PBEsol on rescaled r2SCAN geometries gives interstitial C in PtAl2 [Fm-3m] (another low site, C takes a site of Pt and pushes that atom out, C next to 6 Al, host Pt displaced off the lattice sites, 0.60 Å from the nearest ideal Pt site) (remark: not checked against measurements; the lowest interstitial has a host atom off its site, which may take a high barrier to reach) a relative energy (above r2SCAN's most stable site, which has C next to 5 Al, host Pt displaced off the lattice sites; without zero-point energy) of -0.03 eV.
DFT (r2SCAN) gives P<sub>i</sub> in orthorhombic nickel monosilicide [Pnma] (another low-energy site, P kicks out an Si and takes its site, P next to 5 Ni and 2 Si, one Si moved onto an Ni site, host Ni displaced off lattice sites, 0.29 Å from the nearest ideal Si site) (remark: not checked against measurements; the lowest interstitial has a host atom off its site, which may take a high barrier to reach) a relative energy (above r2SCAN's most stable site, which has P next to 5 Ni and 2 Si, one Si atom moved from its own site to a site of Ni, host Ni displaced off the lattice sites; without zero-point energy) of 0.14 eV.